DFT results

* Mg3Te2S (P3m1), (11-20) surface: r2SCAN+rVV10 surface energy 0.43 J/m²